* Hg1 Se1 Si1 (P3m1, no. 156), at p = 1 GPa: DFT-LDA density of states within about 0.2 eV of the Fermi level 0.293 states/eV per atom, mean Fermi velocity 8.393 10⁵ m/s
* intermetallic SrLaSn₄ (P2/m, no. 10): MACE-MPA-0 (machine-learned potential) formation energy -0.52 eV/atom
* LaRhTl₄Si₂ (lanthanum rhodium thallium silicide) (P4/mmm, no. 123): r2SCAN meta-GGA bulk modulus 62 GPa
* ordered Cs₀.₅K₀.₅ZnP (P-3m1, no. 164): PET-OMat-S (machine-learned potential) bulk modulus 35 GPa
* intermetallic NiCu₂Al₄ (Cmmm, no. 65): BEEF-vdW volume 14.2 Å³/atom
* Ba₂CoF₆ (barium cobalt fluoride) (I4/mmm, no. 139): HSE06 hybrid DFT largest spin moment on one atom 2.765 μB
* NaFeSb2O6 (R3): DFT (PBEsol) (remark: not the ground state; doubtful: it relaxed to a cell whose proportions differ from the given one's by over 8%) formation energy -1.42 eV/atom
* intermetallic V₃Ru₂ (C2/m, no. 12): MACE-MPA-0 (machine-learned potential) bulk modulus 244 GPa
* ordered In₀.₅Al₀.₅BN₂ (P3m1, no. 156): MACE-MPA-0 (machine-learned potential) (remark: without LO-TO splitting) highest zone-center phonon 1091 cm-1
* Ta2WVS8 (Imm2), at 1 GPa: DFT-LDA density of states within about 0.4 eV of the Fermi level 0.562 states/eV per atom
* Sr₂Sc₂O₅ (strontium scandium oxide) (P4/mmm, no. 123), -2.25% equibiaxial strain in (100), other strain components zero: r2SCAN meta-GGA energy relative to the unstrained cell 11.62 meV/atom, mean in-plane stress, positive in tension -6.059 GPa
* B1 Ca1 N1 Pd1 (P4/nmm, no. 129), under biaxial strain of +2% in the (110) plane: rMS-RPBEl (remark: doubtful) energy relative to the unstrained cell 8.986 meV/atom
* intermetallic Ta₄Au (I4/m, no. 87): SevenNet-0 (machine-learned potential) (remark: doubtful: it relaxed to a cell whose proportions differ from the given one's by over 8%) lowest optical phonon at the zone centre (negative if imaginary) 79.38 cm⁻¹
* C2 Ga1 Ge1 W4 (P-6m2, no. 187): r2SCAN meta-GGA density 14.03 g/cm³, mean distance to the nearest neighbour 2.273 Å, lattice constant a 3.122 Å, lattice constant c 12.64 Å, mean distance from the W site to its 3 nearest neighbours 2.130 Å
* C3 F1 N1 (P2₁/m, no. 11), at p = 3 GPa: HSE06+BSE binding energy of the lowest direct exciton 3.166 eV, energy of the lowest bright exciton 4.532 eV
* Na3GaTe4 (I-42m): PET-OMat-S (machine-learned potential) (remark: doubtful: it relaxed to a cell whose proportions differ from the given one's by over 8%) lowest optical phonon at the zone centre (negative if imaginary) -56.19 cm⁻¹
* AgAlZrTe₄ (silver aluminum zirconium telluride) (I-4, no. 82): r2SCAN meta-GGA density 4.999 g/cm³, mean distance to the nearest neighbour 2.677 Å, lattice constant a 6.354 Å, lattice constant c 12.12 Å, mean distance from the Zr site to its 4 nearest neighbours 2.766 Å
* intermetallic Co₅Pd₃ (R3m, no. 160): r²SCAN+rVV10 magnetic moment 1.35 μB/atom
* N1 Nb1 Ni1 O1 (P4/nmm, no. 129): DFT-LDA formation energy -1.13 eV/atom
* TiRu2Ni (P4/mmm): r2SCAN meta-GGA density 9.734 g/cm³, mean distance to the nearest neighbour 2.640 Å, lattice constant a 3.779 Å, lattice constant c 3.688 Å, mean distance from the Ti site to its 12 nearest neighbours 2.651 Å
* intermetallic Rh₈Au (I4/mmm, no. 139), under biaxial strain of -3% in the (001) plane: GFN1-xTB (tight binding) energy relative to the unstrained cell 22.72 meV/atom, mean in-plane stress, positive in tension -9.015 GPa
* silicon monosulfide (SiS) (Cmc2₁, no. 36): PBEsol+D3(BJ) density of states within about 0.2 eV of the Fermi level 0.032 states/eV per atom
* Ti2SnPtS8 (P3m1), -2.4% biaxial strain in the (0001) plane: GW (G0W0 from HSE06) computed smallest direct gap 1.541 eV
* Hf2RuPdP2 (Pmm2): MACE-MPA-0 (machine-learned potential) energy relative to the I-42d order -3.670 meV/atom
* SNF3 (Pnma), at 6 GPa: HSE06+D3 lattice constant a 6.652 Å, lattice constant b 5.578 Å, lattice constant c 6.360 Å, density 2.901 g/cm³, mean distance to the nearest neighbour 1.476 Å, shortest distance from N to its first shell of neighbours 1.397 Å
* ZrTaSn2S8 (P2/m), +2.4% biaxial strain in the (100) plane, other dimensions held: r²SCAN+D3(BJ) density of states within about 0.4 eV of the Fermi level 0.208 states/eV per atom, energy relative to the unstrained cell 8.694 meV/atom, mean in-plane stress, positive in tension 2.544 GPa
* C₁₀H₁₀I₂N₂Pd (C2/m, no. 12): rVV10 (remark: doubtful: the cell isn't fully relaxed) hole mass (harmonic mean over directions) 2.050 m_e
* PdO2F2 (P-1), +1.6% biaxial strain in the (100) plane: HSE06+D3(BJ) computed band gap 2.09 eV
* intermetallic PuGa₂ (P6/mmm, no. 191): r2SCAN meta-GGA density of states within about 0.2 eV of the Fermi level 0.922 states/eV per atom, mean Fermi velocity 2.521 10⁵ m/s, spin polarisation near the Fermi level 44.40 %, largest spin moment on one atom 5.332 μB
* P1 Se2 Te1 Y4 (P2/m, no. 10): r2SCAN meta-GGA formation energy -1.91 eV/atom
* tetragonal perovskite potassium niobium oxide, shear strain of +5.4% between the [110] and [001] directions: r2SCAN meta-GGA energy relative to the unstrained cell 8.269 meV/atom, shear stress 4.448 GPa
* Cr1 In2 S2 Se2 (Imma, no. 74), FM ordering: HSE06 hybrid DFT density of states within about 0.4 eV of the Fermi level 0.135 states/eV per atom, spin polarisation near the Fermi level 33.60 %, largest spin moment on one atom 3.515 μB